When CdHg3Te4 (space group I-42m, No. 121) (+6.75% shear strain between [001] and [110]) is calculated with Stillinger-Weber (force field) (remark: without LO-TO splitting), the highest-frequency Γ mode without LO–TO splitting is 187 cm⁻¹.